DFT results

1. PtAl₃ (Pnma): mBEEF (remark: doubtful: it includes the strain energy of another functional's geometry) energy of formation -0.79 eV/atom
2. CaMg₃Zn (P2₁/m): DFT (PBEsol) lowest optical phonon at the zone centre (negative if imaginary) 86.62 cm⁻¹
3. wakefieldite (yttrium orthovanadate), Sc incorporated on the Y sublattice (Sc_Y), 1 out of 6: PET-OMAD-S (machine-learned potential) substitution energy 1.10 eV
4. ordered TaAs₀.₄P₀.₆ (P6̄m2), S incorporated on the P sublattice (SP) (site 2 of 2), 1 out of 9: GAM (remark: doubtful: it includes the strain energy of another functional's geometry) substitution energy 0.57 eV
5. ordered In₀.₅Al₀.₅P₀.₂₅As₀.₇₅ (Amm2), neutral interstitial Al (Alᵢ), 32-atom simulation cell, with respect to the elemental phases: hybrid DFT (HSE06) (remark: doubtful: it includes the strain energy of another functional's geometry) defect formation energy 3.76 eV
6. CrIr₂ (P6̄2m), neutral Ir antisite on the Cr site (IrCr) (site 2 of 2), 27-site supercell, μ_Cr at the Cr-rich limit: r²SCAN+rVV10 defect formation energy 0.51 eV
7. ordered AlP₀.₅Sb₀.₅ (R3m), (112̄0) surface, 8.2 Å thick layer: r²SCAN+D3(BJ)-ATM+SOC ionization energy 5.28 eV
8. CaCu₈Zn₄ (C2/m), In incorporated on the Zn sublattice (InZn), 1 out of 8: DFT (r2SCAN) density of states within about 0.4 eV of the Fermi level 0.338 states/eV per atom